Computed values

- MgHfPt2 (Fm-3m): hybrid DFT (HSE06) E_form -1.13 eV per atom
- PbGe7 (P3m1): AM05 electronic DOS in a window of about ±0.2 eV centered on the Fermi energy 0.146 states/eV per atom